Simulation summary

Q: What does DFT-r2SCAN give for a neutral N vacancy in Tb4N2Se3 (space group C2/m) (N-rich)?
A: The E_f is 3.7 eV.

Task: estimate the r2SCAN+rVV10 result for a random solid solution of Ge₀.₉₃₈Ag₀.₀₆₂S (space group Pnma).
Answer: mean Ge–S NN distance 2.41 Å and mean Ag–S NN distance 2.67 Å

Q: What does DFT-r2SCAN give for the (111) face of CsCl-type ScIr (half a plane of Ir termination above Sc)?
A: The surface energy σ is 2.3 J/m2.

Q: What does r2SCAN+rVV10 with HSE06 band edges give for the point defect V_P in Nb₂PS₁₀ (space group P2₁2₁2) (remark: further charges may be stable)?
A: The unpaired electron number in the q = 0 state is 1 and the unpaired electron number in the q = -1 state is 0.00.

Task: estimate the DFT-r2SCAN result for the (111) surface of Ti8ON7 (space group Fm-3m) (ending in half a plane of Ti over 4 N and, on the other side, ending in half a plane of Ti over ON3).
Answer: mean specific surface energy 3.10 J/m2 and average isotropic surface stress (positive = tensile) 0.3 N/m

Task: estimate the r2SCAN+U result for a random solid solution of V₀.₃₇₅Sn₀.₆₂₅O₂ (space group P4₂/mnm).
Answer: mean V–O NN distance 1.96 Å and mean Sn–O NN distance 2.05 Å

Task: estimate the DFT-HSE06 result for the (001) face of calcium selenite (space group P2₁/c) (O termination above Ca, from the bulk band edges).
Answer: CBM depth below vacuum 0.8 eV

Task: estimate the r2SCAN+rVV10 with HSE06 band edges result for the point defect V_N in C₄H₄BrN₂NaO₃ (space group C2/c) (Wyckoff position 8f (0.25, 0.49, 0.99)).
Answer: unpaired electron number in the q = +1 state 0.00, unpaired electron number in the q = 0 state 1 and unpaired electron number in the q = -1 state 0.00

Task: estimate the r2SCAN with HSE06 band edges result for the point defect Cᵢ in cubic scandium(III) oxide (remark: further charges may be stable).
Answer: unpaired electron number in the q = +4 state 0.00, unpaired electron number in the q = +2 state 0.00, unpaired electron number in the q = +1 state 1 and unpaired electron number in the q = 0 state 0.00

Q: What does r2SCAN with HSE06 band edges give for the point defect Hᵢ in dilithium peroxide (space group C2/m) (μi fixed by the host's decomposition phases) (remark: further charges may be stable)?
A: The formation energy with the Fermi level at midgap is 0.65 eV.

Task: estimate the r2SCAN with HSE06 band edges result for the point defect V_Cr in RbGaCr₂O₈ (space group C2/m) (μi fixed by the host's decomposition phases).
Answer: E_f(q = +2, EF = E_VBM) 1.17 eV, E_f(q = +1, EF = E_VBM) 2.21 eV, E_f(q = 0, EF = E_VBM) 5.06 eV, E_f(q = -1, EF = E_VBM) 8.40 eV and E_f(q = -2, EF = E_VBM) 12.33 eV

Task: estimate the r2SCAN+rVV10 with HSE06 band edges result for the point defect Ga_Ge in BaGeSiS₄ (space group P2₁/m).
Answer: emission FWHM at 300 K for electron capture in charge state 0 0.51 eV